First-principles data

Randomly placed F atoms on C sites in TaC (space group #225) (defect-to-lattice-site ratio 2.9:100, corresponding to 6% of the carbon positions) was studied in r2SCAN on PBEsol geometries, where its density of states at the Fermi level equals 0.30 states/(eV atom).
Within DD-r2SCAN, Ni incorporated on the Si sublattice (NiSi) in 3C-SiC (total magnetic moment 0 μB for q = +2 and 1 μB for q = +1) (remark: such values missed their lab check) is found to have a relaxation energy (charge +2, from the geometry of charge +1) of 0.24 eV, a Huang Rhys factor (charge +2, from the geometry of charge +1) of 3.8, an effective phonon energy (charge +2, along the +2/+1 configuration coordinate) of 52 meV, a relaxation energy (charge +1, from the geometry of charge +2) of 0.26 eV, a Huang Rhys factor (charge +1, from the geometry of charge +2) of 3.9 and an effective phonon energy (charge +1, along the +2/+1 configuration coordinate) of 56 meV.
Se-doped GaN (P63mc, 2.78% of N sites substituted, 1.2×10²¹ cm⁻³) (neutral dopants in a periodic supercell, undoped r2SCAN lattice parameters, without SOC) was studied in LAK on r2SCAN geometries (remark: not checked against measurements), where its Fermi level above the conduction band edge (undoped host with as many electrons in jellium) equals 1.304 eV.
gaseous ScCp2Br was studied in PBE0-D3(BJ), where its shortest Sc-C distance (centre to ligand) equals 2.449 Å, its longest Sc-C distance (centre to ligand) equals 2.468 Å, its Sc-Br distance (centre to ligand) equals 2.529 Å, its intrinsic atomic orbital charge on the central Sc equals 1.26 e and its Bader charge on the central Sc equals 1.83 e.
Within RPBE//rev-vdW-DF2, dissociation of Cl from adsorbed SiCl₃OC(CH₃)(CHC(CH₃)(O)), leaving SiCl₂OC(CH₃)(CHC(CH₃)(O))* with Cl* also adsorbed, on the Si-terminated (111) facet of CoSi₂ is found to have an energy of the transition state relative to the gas-phase reactant of 1.88 eV.
Within rev-vdW-DF2, CCCCC on Al/Rh-terminated RhAl(110) is found to have a shortest bond from adsorbate C to surface Al of 1.92 Å, a shortest bond from adsorbate C to surface Rh of 2.10 Å and a longest C-C bond length within the adsorbate of 1.31 Å.
Within r2SCAN, an O atom (bonded to 4 In; 3.77 Å from the defect) at an O vacancy (charge +2; the missing O was bonded to 1 In, 2 Ga and 1 Zn; nearest metals Ga at 2.1 Å, Ga at 2.2 Å, In at 2.5 Å, Zn at 2.8 Å and Ga at 3.7 Å) in low-density a-InGaZnO₄ (ρ = 5.53 g/cm³) (remark: such values missed their lab check; a learned potential made the glass) is found to have a quadrupole coupling C_Q of ¹⁷O of -1.05 MHz and a field-gradient asymmetry η of 0.59.
Within PBE0-D3(BJ), the gas-phase reaction TiEtCl3 → TiCl3 + Et is found to have a bond dissociation enthalpy at 298 K of 198.8 kJ/mol and a reaction entropy at 298 K and 1 bar of 177 J/(mol K).
A surface Ru atom (bonded to 6 Al and 4 Ru, and to I of the adsorbate; 0.1 Å above the adsorbate-free surface's top heavy atom; one of 5 alike) beside reacted SiI4 (split into ISi (on Ru) and 3 × I (on Ru)) on bare RuAl(110) (coverage 1.00 per nm²) was studied in r2SCAN ΔSCF on r2SCAN+rVV10 geometries (remark: its lab check passed, but had no case like this; its calibration, in a metal, may not carry over; other products may be lower), where its core-level Ru 3d5/2 binding energy (from the Fermi level, calibrated to one measured line) equals 278.75 eV.
Within HSE06 (relaxed in HSE06), interstitial Cl in amorphous In-Ga-Zn-O with an In:Ga:Zn atomic ratio of 1:4:1 (Fermi level at the conduction band edge, relative to ½Cl₂) (remark: a learned potential made the glass; not checked against measurements) is found to have a standard deviation over sites of the formation energy (charge -1) of 0.45 eV.
Within rev-vdW-DF2//r2SCAN+rVV10, the reaction O-H* + Hf(NMe2)4 → O-Hf(NMe2)3* + HNMe2 (Hf(NMe2)4 = tetrakis(dimethylamido)hafnium) at a full inhibitor layer of acetic acid (bound by AcOH + OH* → C2H3O2* + H2O; 3.4 per nm²), less one molecule per cell, on OH-terminated amorphous SiO₂ (4.1 OH nm⁻²) (1.45 nm² surface unit cell) (remark: not checked against measurements; from a constrained structure, not a true saddle; one patch of a glass that a learned potential made; the slab has a lower form) is found to have a transition-state energy (relative to the separated reactants) of -0.72 eV and an activation barrier (from the adsorbed state) of 0.05 eV.
a single Cu adatom at an Ru-substituted A-type step of Cu(111), with every second edge atom replaced by Ru was studied in transition-state theory on PBEsol (remark: the same calculation in r2SCAN+rVV10 missed its lab check on barriers; the added element's arrangement is assumed; the prefactor is assumed, and may be tenfold off; only a scale, as the barrier is under 3 kT), where its rate per path of descending the step by exchange (400 °C) equals 1.6e+11 s⁻¹.
gaseous Mo(PF3)3⁻ (doublet, anion of: tris(trifluorophosphine)molybdenum) was studied in ωB97X-D3(BJ), where its Hirshfeld charge on the Mo atom equals 0.00 e, its least positive Hirshfeld charge on one trifluorophosphine ligand equals -0.35 e, its most positive Hirshfeld charge on one trifluorophosphine ligand equals -0.32 e, its Hirshfeld spin population on the Mo atom equals 0.72, its lowest Hirshfeld spin population on one trifluorophosphine ligand equals 0.05 and its highest Hirshfeld spin population on one trifluorophosphine ligand equals 0.18.
The reaction O-H* + Si(nPr)(OMe)3 → O-Si(nPr)(OMe)2* + MeOH (Si(nPr)(OMe)3 = trimethoxy(propyl)silane) on OH-terminated a-WO₃ (4.1 OH/nm²) as a model for tungsten native oxide (1.46 nm² surface unit cell, gas-phase pressure of 10 Pa) was studied in transition-state theory on HSE06-D3(BJ)//r2SCAN+rVV10 (remark: r2SCAN+rVV10 missed its lab check on sticking probabilities; a higher saddle may lie on the way; an upper limit; no saddle was found; one patch of a glass that a learned potential made), where its log10 of the reaction probability per collision (250 °C) equals 0.0.
Within r2SCAN, Fe:HfO₂ in the non-polar Pbcn phase, with Fe on 18.8% of cation sites and compensating V_O on 4.69% of O sites (relaxed lattice parameters and positions (zero stress), one Hf₂₆Fe₆O₆₁ SQS, no configurational averaging) (remark: not checked against measurements) is found to have a shortest edge of the pseudocubic cell of 4.867 Å, a middle edge of the pseudocubic cell of 5.198 Å and a longest edge of the pseudocubic cell of 5.709 Å.
the reaction CHCHCHCHC* → CHCHC* + C2H2* on Mo(321) was studied in rev-vdW-DF2, where its C-C distance in the transition state (breaking bond) equals 1.94 Å, its magnitude of the transition state's imaginary frequency (rigid slab) equals 353 cm-1, its net Bader charge on the adsorbate in the transition state equals -2.34 e and its zero-point correction to the forward barrier equals -0.07 eV.
an unsupported (001) nanosheet comprising 6 cationic layers of orthorhombic Pca21-HfO₂ (slab at -3% equibiaxial strain, polar axis along [001], coverage of 1 OH⁻ (positive face) and 1 H⁺ (negative face) per 25 Å²) was studied in HSE06 on r2SCAN+rVV10 geometries (remark: not checked against measurements; sensitive to the arrangement of H), where its vacuum level at the polarization's positive face minus that at its negative face equals -0.53 eV.
The vacancy (VSi) in diamond cubic Si (charge -1, spin 1/2, about C2v symmetry, nucleus: Si with 3 Si at 2.35 to 2.40 Å, with the most spin, mean of 2 alike) was studied in HSE06 (remark: not the lowest state that a search found; the ground state is unsure; the isotropic part lacks core polarization), where its principal ²⁹Si hyperfine value (smallest in size) equals -343 MHz, its principal ²⁹Si hyperfine value (middle in size) equals -347 MHz and its principal ²⁹Si hyperfine value (largest in size) equals -420 MHz.
Within PBE0-D3(BJ)//ωB97X-D3(BJ), the gas-phase dissociation GaHEt2 → GaEt2 + H (remark: not checked against measurements) is found to have a bond dissociation energy at 0 K of 3.25 eV.
Within r2SCAN+rVV10, anatase TiO2 with 3 Zr for Ti in 8 formula units (one quasi-random cell, stress-free, space group P2, the ideal anatase cell's axes a ≤ b) (remark: not checked against measurements; the cell is polar, so this may be a frozen ferroelectric's response; includes local shifts around the defects) is found to have an ionic polarization from formal charges of 1.7 μC/cm².
Within r2SCAN+rVV10, one platinum atom on an unsupported, defect-free monolayer of InSe (adsorption minimum, periodically repeated 64-atom sheet) is found to have a highest filled level relative to the vacuum (on the atom's side) of -5.91 eV and a lowest empty level relative to the vacuum (on the atom's side) of -4.20 eV.
Interstitial Fe in zinc-blende SiGe (space group F-43m) (an ordered alloy, in its lowest form at each charge) was studied in r2SCAN (remark: not checked against measurements), where its transition level above valence band (+1/0) equals 0.13 eV, its pressure coefficient of the transition level's height above the valence band (+1/0) equals -24 meV/GPa and its pressure coefficient of the transition level's depth below the conduction band (+1/0) equals 6 meV/GPa.
Within r2SCAN+rVV10//rev-vdW-DF2, the surface reaction RuO(acac)(ads) → Ru(acac)(ads) + O(ads) on Ru(10-15) (acac: acetylacetonate) (remark: the same calculation in rev-vdW-DF2 missed its lab check) is found to have an activation barrier from the adsorbed reactant of 0.69 eV.
Within r2SCAN+rVV10, wurtzite AlN with Sr on 4.17% of the cation sites and Ge on 4.17% of the cation sites (stress-free, one quasi-random Al44Sr2Ge2N48 cell) is found to have a mean Born effective charge of N (perpendicular to c) of -2.56 e and a mean Born effective charge of N (along c) of -2.70 e.